{"formula": "zircon-type GdCrO₄", "case": "(1 1 0) surface, 5.1 Å thin film", "xc": "PBEsol+SOC", "theoretical Eg [eV]": 0.00}
{"formula": "Fe-Pt-Ni compound Fe₄Pt₃Ni", "sg": "P4/mmm", "case": "(1 1 0) surface, 7.5 Å thin film", "xc": "HSE06 hybrid DFT", "theoretical Eg [eV]": 0.00}
{"formula": "Nb2CSe2", "sg": "R-3m", "case": "sheet, 3 layers", "xc": "r2SCAN+D3(BJ)", "theoretical Eg [eV]": 0.00}
{"formula": "Lu-Ir-Sn compound LuIrSn", "sg": "P6̄2m", "xc": "HSE06 hybrid DFT", "theoretical Eg [eV]": 0.00}
{"formula": "RbSnCl₂I", "sg": "P1̄", "xc": "sX-LDA", "theoretical Eg [eV]": 2.45}
{"formula": "Pt-Ir-Al compound Pt₃Ir₂Al", "sg": "Cmmm", "xc": "DFT-LDA", "theoretical Eg [eV]": 0.00}
{"formula": "Ag₂TlAsS₄", "sg": "I222", "case": "(0 0 1) surface, 12.1 Å thin film", "xc": "HSE06 hybrid DFT", "theoretical Eg [eV]": 2.28}
{"formula": "LaRuSbO₆", "sg": "P312", "case": "(112̄0) surface, 7.9 Å thin film", "xc": "HSE06 hybrid DFT", "theoretical Eg [eV]": 1.83}
{"formula": "Ni-Ag-Cu compound NiAgCu₄", "sg": "P3̄m1", "case": "(112̄0) surface, 7.8 Å thin film", "xc": "HISS", "theoretical Eg [eV]": 0.00}
{"formula": "corundum-type Ti2O3", "sg": "R-3c", "case": "(11-20) surface, 7.6 Å film", "experiment": "bulk Ti2O3 (corundum, R-3c): band gap = 0.2 eV (approximate, semiconducting phase below 390 K)", "xc": "DFT (PBEsol)", "theoretical Eg [eV]": 0.00}
{"formula": "Ca-Au-Al compound Ca₂Au₂Al", "sg": "C2/c", "case": "(1 0 0) surface, 19.7 Å thin film", "xc": "HSE06 hybrid DFT", "theoretical Eg [eV]": 0.00}
{"formula": "gadolinium telluride (GdTe₃)", "sg": "Cmcm", "case": "2D sheet, 2L", "xc": "r2SCAN+D3(BJ)", "theoretical Eg [eV]": 0.00}
{"formula": "zirconium sulfide (Zr₂S)", "sg": "P3̄m1", "case": "(112̄0) surface, 7.0 Å thin film", "xc": "HSE06 hybrid DFT", "theoretical Eg [eV]": 0.00}
{"formula": "Ta-Mo-Pt compound Ta₅Mo₄Pt", "sg": "P4/mmm", "case": "(1 1 0) surface, 6.8 Å thin film", "xc": "r2SCAN+SOC", "theoretical Eg [eV]": 0.00}
{"formula": "TlO₄Br", "sg": "Pnma", "case": "(0 0 1) surface, 11.4 Å thin film", "xc": "r2SCAN+rVV10", "theoretical Eg [eV]": 3.67}
{"formula": "Ba-Ag-Sn compound Ba₃Ag₄Sn₂", "sg": "C2/m", "case": "(0 0 1) surface, 9.3 Å thin film", "xc": "r2SCAN meta-GGA", "theoretical Eg [eV]": 0.00}
{"formula": "nickel fluoride (NiF₃)", "case": "(112̄0) thin film, thickness ≈ 10 Å, Cl substituted for the outermost F", "xc": "r2SCAN meta-GGA", "remark": "doubtful: the gap is so narrow that the bands may be crossed or inverted", "theoretical Eg [eV]": 0.06}
{"formula": "V₄N₂PAs", "sg": "P6̄m2", "case": "(112̄0) surface, 4.5 Å thin film", "xc": "HSE06 hybrid DFT", "theoretical Eg [eV]": 0.00}
{"formula": "Fe10Co12AlIn", "sg": "C2/m", "xc": "DFT (PBEsol)", "theoretical Eg [eV]": 0.00}
{"formula": "potassium gold sulfide (KAuS₂)", "sg": "P4/mbm", "xc": "HSE06 hybrid DFT", "theoretical Eg [eV]": 2.15}
{"formula": "B2NP", "sg": "Pmc21", "case": "(110) surface, 10.0 Å film", "xc": "HSE06 hybrid DFT", "theoretical Eg [eV]": 1.82}
{"formula": "Mn-Co-Al-In compound Mn₂Co₈AlIn₅", "sg": "P2/m", "xc": "r2SCAN meta-GGA", "theoretical Eg [eV]": 0.00}
{"formula": "scandium ruthenium germanide (Sc₆RuGe₂)", "sg": "P6̄2m", "case": "(101̄0) surface, 6.2 Å thin film", "xc": "r2SCAN meta-GGA", "theoretical Eg [eV]": 0.00}
{"formula": "scandium tantalum oxide (ScTaO₄)", "sg": "Pmn2₁", "xc": "HSE06 hybrid DFT", "theoretical Eg [eV]": 5.82}
{"formula": "Hf-Nb-Mo compound HfNb₂Mo₈", "sg": "C2/m", "case": "(0 0 1) surface, 13.7 Å thin film", "xc": "HSE06 hybrid DFT", "theoretical Eg [eV]": 0.00}
{"formula": "Ca-Cu-Cd compound CaCu₉Cd₂", "case": "(100) thin film, thickness ≈ 8 Å, Zn substituted for the outermost Cd", "xc": "DFT-LDA", "theoretical Eg [eV]": 0.00}
{"formula": "Ca-Pt-In compound Ca₈PtIn₂", "sg": "C2/m", "case": "(0 0 1) surface, 6.7 Å thin film", "xc": "HSE06 hybrid DFT", "theoretical Eg [eV]": 0.00}
{"formula": "Au₂SeSO₈", "sg": "P4̄", "xc": "r2SCAN meta-GGA", "theoretical Eg [eV]": 0.00}
{"formula": "Ta-Mo compound TaMo₃", "sg": "Immm", "xc": "DFT-LDA", "theoretical Eg [eV]": 0.00}
{"formula": "SnF3", "sg": "Fm-3m", "xc": "DFT (PBEsol)", "theoretical Eg [eV]": 2.67}
{"formula": "Ba-Mg-Ag-Ga compound BaMg₂Ag₂Ga₂", "sg": "R3̄m", "xc": "HSE06 hybrid DFT", "theoretical Eg [eV]": 0.00}
{"formula": "rhenium oxide (ReO₃)", "sg": "P6/mmm", "case": "(101̄0) surface, 15.4 Å thin film", "experiment": "bulk ReO3 (Pm-3m): band gap = 0 eV (metallic, no gap)", "xc": "DFT-LDA", "theoretical Eg [eV]": 0.00}